Calculated properties

C11H11N3O7 (P-1) by HSE06 hybrid DFT -> theoretical Eg (direct) 3.87 eV, theoretical E_gap with SO coupling 3.87 eV
C12H18Mn3N4O18 (P-1) by HSE06 hybrid DFT -> theoretical Eg (direct) 2.66 eV
Si5H8Cl4 (I-4) by HSE06 hybrid DFT -> theoretical Eg (direct) 4.68 eV, theoretical E_gap with SO coupling 4.68 eV
Ra2CdWO6 (Fm-3m) by HSE06 hybrid DFT -> theoretical Eg (direct) 4.71 eV, theoretical E_gap with SO coupling 4.47 eV, theoretical minimum direct band gap with spin-orbit coupling 4.70 eV
SrMg2VF8 (Cmmm) by HSE06 hybrid DFT -> theoretical Eg (direct) 3.81 eV
V6O5F19 (P1) by HSE06 hybrid DFT -> theoretical Eg (direct) 3.53 eV
Cu2Te2O5Br2 (P-4) by HSE06 hybrid DFT -> theoretical Eg (direct) 2.86 eV, theoretical E_gap with SO coupling 2.79 eV
C11H8N3NiS4 (P-1) by HSE06 hybrid DFT -> theoretical Eg (direct) 1.68 eV